DFT results

According to r2SCAN, ordered Mg0.25Cd0.75Se0.75Te0.25 (#156) has a directionally averaged hole effective mass (harmonic mean) of 0.341 m_0. According to WC, a silicon-for-aluminum substitution (Si_Al) (site 1 of 2) in In2AlN3 (#8) (Si doping level: 25%) has a computed largest eigenvalue gap in the neighborhood of the Fermi level of 0.493 eV and a computed energy of the lowest unoccupied state relative to the highest occupied state of 0.000 eV. At the PBEsol level, Cu substituting for Zn in ScAuZnIn (F-43m) (1 in 8) shows a density of states within about 0.4 eV of the Fermi energy of 0.318 states/eV per atom. At the WC level, Hf2ZrIrAu2Al3 (Amm2) shows a density of states within about 0.2 eV of the Fermi energy of 0.557 states/eV per atom. At the PBEsol level, a neutral aluminum vacancy defect (Vac_Al) (6-fold site) in Sr5Al5Sn (#187) (44-site supercell) shows a density of states within about 0.4 eV of the Fermi energy of 0.408 states/eV per atom. According to r2SCAN, a neutral Au-on-Sr antisite in SrAu6Ga2 (C2/m) (36-atom cell, from the pure elements) has a formation energy E_f of 3.87 eV. At the MACE-MPA-0 (machine-learned potential) level, the CoPt4Cu5(001) surface (#2) (11.3 Å thick) shows a γ_surf of 1.63 J m-2. At the TM level, the (11-20) surface of BaMgCu2 (R-3m) (9.0 Å film) (remark: doubtful: it includes the strain energy of another functional's geometry) shows a γ_surf of 0.85 J m-2. According to r2SCAN+rVV10+SOC, a neutral rhodium vacancy defect (Vac_Rh) (next to 9 Rh and 3 W) in WRh5 (#189) (W-rich limit, 36-atom supercell) has a formation energy E_f of 1.61 eV. According to PET-OMat-S (machine-learned potential), SrAu2AgAl2 (P-3m1) has a G_Hill of 32.12 GPa, a VRH Young's modulus of 82.74 GPa, an elastic stiffness coefficient c11 of 136.5 GPa, an elastic stiffness coefficient c12 of 62.18 GPa, an elastic stiffness coefficient c13 of 34.80 GPa and an elastic stiffness coefficient c33 of 80.65 GPa. According to PET-OMat-S (machine-learned potential), the Mn2Ga2Ge(10-10) surface (#164) (10.6 Å thick) has a γ_surf of 1.33 J m-2. At the r2SCAN level, Cd2Ge2PBi3 (C2) (remark: doubtful: it includes the strain energy of another functional's geometry) shows a ΔHf of 0.08 eV/atom. At the PBEsol level, Zr substituting for Y in La2YSnN (P2/m) (1 in 6) shows a substitution energy of 0.66 eV. According to PBEsol+DMFT, the TaMnPt2(100) surface (#139) (3.9 Å thick) has a largest long-lived d-shell local moment in the paramagnetic state of 3.955 Bohr magnetons and a largest instantaneous d-shell moment m_inst of 4.037 Bohr magnetons. According to SCAN, the Sn2Te5(100) surface (#12) (17.5 Å thick) has an electron affinity (EA) of 3.90 eV. At the PET-OMat-S (machine-learned potential) level, a copper-for-calcium substitution (Cu_Ca) in sodalite-type tetracalcium trialuminate (1 in every 8 substituted) shows a substitution energy of 6.30 eV. According to PBEsol, Pt5In2Ga (Pbam) has a ΔHf of -0.48 eV/atom. At the MACE-MPA-0 (machine-learned potential) level, ZrNb3C3 (#160) (remark: without LO-TO splitting) shows a highest-frequency Γ mode without LO–TO splitting of 595 cm⁻¹. According to PBEsol, a neutral copper vacancy defect (Vac_Cu) (next to 1 Cu and 2 Si) in Y3Cu4Si2 (#12) (27-site supercell) has a density of states within about 0.4 eV of the Fermi energy of 0.521 states/eV per atom. At the PBEsol level, U2BiN2 (I4/mmm) shows a computed Eg of 0.00 eV. At the r2SCAN level, a potassium-for-barium substitution (K_Ba) in BaHgSnS4 (#40) (1 in every 4 substituted) shows a cell parameter a of 10.98 angstrom, a b of 10.88 angstrom, a c of 6.689 angstrom, an average bond length at the dopant site (8 nearest neighbors) of 3.323 angstrom and a relative change in volume per atom of -0.242 %. According to SG4, a tantalum-for-zirconium substitution (Ta_Zr) (next to 4 Mo and 9 Zr) in Zr5Mo (#123) (1 in every 20 substituted) has a density of states within about 0.4 eV of the Fermi energy of 1.478 states/eV per atom. At the OFR2 level, neutral nitrogen in an interstitial position (N_i) in Mg2TiSn (#123) (32-site supercell) shows a density of states within about 0.4 eV of the Fermi energy of 0.675 states/eV per atom. According to r2SCAN+D3(BJ)-ATM, VNbO4 (#12) has a total magnetic moment per atom of 0.33 μB per atom.